## RuTiO₄ in P2₁/c
r2SCAN+U results
atomic volume: 10.6 Å³ per atom

## Mo₄AlLiO₈ in F4̄3m
HSE06 results
atomic volume: 10.4 Å³ per atom

## SnBi₂Te₅ in C2/m
r2SCAN+rVV10 results
atomic volume: 33.9 Å³ per atom

## Pd₂O₅S in Cmce
r2SCAN+rVV10 results
atomic volume: 14.4 Å³ per atom

## Zr₃Ca₅Ge₇TeO₂₈ in P2/m
r2SCAN results
atomic volume: 10.9 Å³ per atom

## Mn₂Gd₂O₇ in Fd3̄m
r2SCAN+U results
atomic volume: 11.4 Å³ per atom

## Mn₄N₃ in C2/c
r2SCAN results
atomic volume: 10.2 Å³ per atom

## Ni₂ScLi₃ in Pm
r2SCAN results
atomic volume: 15.6 Å³ per atom